- MnGaGe [P4/nmm], In-on-Ge substitution (In$_\text{Ge}$), 1/8 substitution: r2SCAN substitutional energy 0.4 eV
- SrRh$_{4}$P$_{3}$ [P4/mmm], S-on-P substitution (S$_\text{P}$) (4-fold site), 1/12 substitution: PET-OMat-S (machine-learned potential) substitutional energy 0.6 eV
- Ni$_{3}$Al$_{2}$ [Fdd2], Pt-on-Ni substitution (Pt$_\text{Ni}$) (site 1 of 2), 1/18 substitution: SevenNet-0 (machine-learned potential) substitutional energy -0.6 eV
- ilmenite-type NiTiO$_{3}$, Cl-on-O substitution (Cl$_\text{O}$), 1/24 substitution: PBEsol (remark: not the ground state) substitutional energy 2.9 eV
- Cd2Sn2As3Sb [C2], P substituting for As (site 1 of 2), 1 in 12: PBEsol substitutional energy 0.0 eV
- NbOBr$_{2}$, In-on-Nb substitution (In$_\text{Nb}$) in a sheet, 1/8 substitution: HSE06 substitutional energy 3.0 eV
- In$_{2}$Al$_{4}$As$_{3}$Sb$_{3}$ [P1], P-on-As substitution (P$_\text{As}$) (next to 3 Al and 1 In), 1/6 substitution: r2SCAN substitutional energy 0.0 eV
- TiCu$_{2}$Al [Fm$\bar{3}$m], Fe-on-Ti substitution (Fe$_\text{Ti}$), 1/8 substitution: r2SCAN substitutional energy 1.4 eV
- V$_{7}$Rh [Im$\bar{3}$m], Ru-on-Rh substitution (Ru$_\text{Rh}$), 1/4 substitution: HSE06 substitutional energy 0.1 eV
- Y2BiO2 [I4/mmm], Zr substituting for Y, 1 in 10: PET-OMat-S (machine-learned potential) substitutional energy 1.0 eV
- RbLiMoO$_{4}$ [Cc], Pb-on-Li substitution (Pb$_\text{Li}$), 1/4 substitution: r2SCAN (remark: doubtful: the cell isn't fully relaxed) substitutional energy 4.3 eV
- Hf$_{3}$VC$_{4}$ [Pm$\bar{3}$m], Y-on-Hf substitution (Y$_\text{Hf}$), 1/12 substitution: HSE06 substitutional energy 2.2 eV
- Tl$_{2}$Au$_{4}$S$_{3}$ [Pmmn], Cd-on-Au substitution (Cd$_\text{Au}$) (site 2 of 2), 1/16 substitution: PBEsol substitutional energy 0.4 eV
- kesterite Cu$_{2}$ZnGeTe$_{4}$, Cl-on-Te substitution (Cl$_\text{Te}$), 1/16 substitution: PET-MAD-S 1.6 (machine-learned potential) substitutional energy -0.3 eV
- CaAgZnSi2 [I-4m2], Cd substituting for Ag, 1 in 5: PBEsol substitutional energy 0.5 eV
- AlB2-type UB$_{2}$, Nb-on-U substitution (Nb$_\text{U}$), 1/12 substitution: PBEsol+SOC substitutional energy 0.3 eV